According to rev-vdW-DF2, cyclo[CH$_{2}$CH$_{2}$CH$_{2}$CH$_{2}$CH$_{2}$CH$_{2}$]* on Ru(0001) has an intramolecular C–C bond length of the adsorbed species of 1.52 angstrom.
According to rev-vdW-DF2, Ti(N(CH3)2)2(C2H4)Cl adsorbed on Al-terminated γ-TiAl(110) has an intramolecular C–C bond length of the adsorbed species of 1.47 angstrom, a longest intra-adsorbate Ti-N bond length of 2.35 angstrom, a longest intra-adsorbate C-N bond length of 1.48 angstrom and a titanium–chlorine bond length in the adsorbate of 2.47 angstrom.